First-principles data

Task: estimate the r²SCAN+rVV10 result for ZrCl4 on F-passivated α-Al2O3(1-102) with 8.2 terminal and 8.2 bridging F per nm² (coverage 0.82 × 10¹⁴ cm⁻², molecular state) (remark: partly dissociated, with a bond stretched by over 18%; the surface is metastable, as it has a lower form; a bond of the surface opens).
Answer: shortest Zr(adsorbate)-F(surface) bond length 2.23 Å, shortest Cl(adsorbate)-Al(surface) bond length 2.15 Å and maximum change in Zr–Cl bond length upon adsorption 0.537 Å